Computed values

* In3AgPdIrY3 in P3, neutral V_{In}, 27-atom host supercell, chemical potentials taken from the elemental phases: OFR2 (remark: doubtful: it includes the strain energy of another functional's geometry) defect formation energy 1.50 eV